Calculated properties

beta-Si₃N₄, substitutional lead on the silicon site (PbSi), charge -1, spin 1/2, about Cs symmetry, nucleus: Si with 4 N at 1.66 to 1.77 Å, 3.08 Å from the atom with the most spin, mean of 2 alike / HSE06 (remark: this charge is never the stable one; the isotropic part lacks core polarization) / ²⁹Si principal hyperfine coupling constant (smallest in magnitude) 2.94 MHz / ²⁹Si A-tensor principal component of second-largest magnitude 6.26 MHz / ²⁹Si principal hyperfine coupling constant of largest magnitude 6.96 MHz
4H-SiC, substitutional rhenium on the silicon site (ReSi), 4H polytype, charge +2, spin 1/2, on the quasi-cubic site of Si, about C1 symmetry, nucleus: Si with 4 C at 1.86 to 1.93 Å, 3.11 Å from the atom with the most spin / HSE06 (remark: the isotropic part lacks core polarization) / ²⁹Si principal hyperfine coupling constant (smallest in magnitude) -28.1 MHz / ²⁹Si A-tensor principal component of second-largest magnitude -28.5 MHz / ²⁹Si principal hyperfine coupling constant of largest magnitude -36.9 MHz
diamond cubic Si (Fd-3m, No. 227), silver substitutional (AgSi), charge +1, spin 1, about Cs symmetry, nucleus: Si with 3 Si at 2.33 to 2.35 Å and 1 Ag at 2.49 Å, with the most spin / HSE06 (remark: the ground state is unsure; the isotropic part lacks core polarization) / ²⁹Si principal hyperfine coupling constant (smallest in magnitude) -30.4 MHz / ²⁹Si A-tensor principal component of second-largest magnitude -31.4 MHz / ²⁹Si principal hyperfine coupling constant of largest magnitude -90.2 MHz